First-principles data

In3AlN3As (Pm); rev-vdW-DF2; theoretical bandgap energy 0.0 eV
scandium chromium hydride Sc2CrH6 (Fm-3m), (111) slab, 7.5 Å film; HISS; theoretical bandgap energy 1.9 eV